DFT results

crystal, symmetry, system, functional, remark, result
Cd3Mg2SeTe4, "R3m, #160", biaxially strained by +0.8% in the (10-10) plane, r²SCAN+rVV10, -, strain energy 0.790 meV per atom; average of the two in-plane principal stresses (tension taken as positive) 0.482 GPa
discandium trisulfide, "C2/m, #12", -0.75% uniaxial strain parallel to [010], WC, -, strain energy 0.487 meV per atom; uniaxial normal stress (compression negative) -0.860 GPa
IrNaTe2, "P63/mmc, #194", biaxially strained by -0.75% in the (0001) plane, DFT (r2SCAN), -, strain energy 1.268 meV per atom; average of the two in-plane principal stresses (tension taken as positive) -1.044 GPa
B4P3Sb, "Amm2, #38", +1.5% uniaxial strain parallel to [100], GFN1-xTB (tight binding), -, strain energy 2.576 meV per atom; uniaxial normal stress (compression negative) 4.158 GPa
rhombohedral trinickel carbide, -, "+2% biaxial strain parallel to (10-10), zero out-of-plane strain", PET-OMAD-S (machine-learned potential), -, strain energy 10.58 meV per atom; average of the two in-plane principal stresses (tension taken as positive) 8.539 GPa
HgSnCs2Br6, "R-3, #148", biaxially strained by +1.2% in the (0001) plane, DFT (PBEsol), -, strain energy 0.954 meV per atom; average of the two in-plane principal stresses (tension taken as positive) 0.359 GPa
TiZr3O8, "P-43m, #215", biaxially strained by +0.8% in the (001) plane, rigid-ion Morse (force field), -, strain energy 2.477 meV per atom; average of the two in-plane principal stresses (tension taken as positive) 4.405 GPa
SrMg2H6, P-31m, "-2.25% biaxial strain in the (11-20) plane, other dimensions held", DFT (PBEsol), -, strain energy 4.024 meV per atom; average of the two in-plane principal stresses (tension taken as positive) -2.148 GPa
zinc-blende SiGe, "F-43m, #216", "+2% biaxial strain parallel to (110), zero out-of-plane strain", SevenNet-0 (machine-learned potential), -, strain energy 9.243 meV per atom; average of the two in-plane principal stresses (tension taken as positive) 3.243 GPa
Cs2Cd2SnTe4, C2/m, -2% uniaxial strain along [100], MACE-MPA-0 (machine-learned potential), -, strain energy 1.493 meV per atom; uniaxial normal stress (compression negative) -0.606 GPa
ceria (CeO2), Fm-3m, -4.5% biaxial strain in the (110) plane, DFT (r2SCAN), -, strain energy 53.96 meV per atom; average of the two in-plane principal stresses (tension taken as positive) -14.92 GPa
InSbS3, C2/m, -1% biaxial strain in the (100) plane, r²SCAN+D3(BJ), -, strain energy 1.704 meV per atom; average of the two in-plane principal stresses (tension taken as positive) -1.114 GPa
TlNa2KBrCl3, "Pm, #6", biaxially strained by -3% in the (001) plane, DFT (PBEsol), -, strain energy 4.629 meV per atom; average of the two in-plane principal stresses (tension taken as positive) -0.931 GPa
zirconium orthogermanate, "Cmmm, #65", -1.5% uniaxial strain parallel to [100], DFT (r2SCAN), -, strain energy 3.022 meV per atom; uniaxial normal stress (compression negative) -5.462 GPa
Ga4InP3As2, "R3m, #160", "uniaxially strained by +1.5% along [11-20], zero transverse strain", DFT (PBEsol), -, strain energy 2.087 meV per atom; uniaxial normal stress (compression negative) 1.986 GPa
D019 Fe3Ga, P63/mmc, +0.8% biaxial strain in the (10-10) plane, hybrid DFT (HSE06), doubtful, strain energy 1.263 meV per atom; average of the two in-plane principal stresses (tension taken as positive) 1.634 GPa
GeSi3, "P-4m2, #115", sheared by +1.5% between the [100] and [001] axes, DFT (r2SCAN), -, strain energy 1.144 meV per atom; shear stress component 1.192 GPa
GaNaAs, "C2/m, #12", biaxially strained by -1% in the (001) plane, BEEF-vdW, -, strain energy 1.209 meV per atom; average of the two in-plane principal stresses (tension taken as positive) -0.698 GPa
zinc-blende ZnS, F-43m, "+3% uniaxial strain along [110], other dimensions held", Stillinger-Weber (force field), -, strain energy 5.688 meV per atom; uniaxial normal stress (compression negative) 3.167 GPa
Ca3SeC3, "P-6m2, #187", -1.5% uniaxial strain parallel to [0001], DFT (PBEsol), -, strain energy 2.024 meV per atom; uniaxial normal stress (compression negative) -1.905 GPa
CN, "Pnnm, #58", +0.5% uniaxial strain parallel to [010], MACE-MPA-0+D3(BJ) (machine-learned potential), -, strain energy 0.170 meV per atom; uniaxial normal stress (compression negative) 1.771 GPa
Mg2SSe, "R-3m, #166", biaxially strained by -1% in the (0001) plane, PET-OMAD-S+D3(BJ) (machine-learned potential), -, strain energy 1.692 meV per atom; average of the two in-plane principal stresses (tension taken as positive) -1.525 GPa
BiSb3O8, C2, +3% biaxial strain in the (001) plane, PET-OMAD-S (machine-learned potential), -, strain energy 15.16 meV per atom; average of the two in-plane principal stresses (tension taken as positive) 6.056 GPa
AlGa4BN6, "R3, #146", +2% uniaxial strain parallel to [0001], MACE-MPA-0 (machine-learned potential), -, strain energy 3.680 meV per atom; uniaxial normal stress (compression negative) 5.822 GPa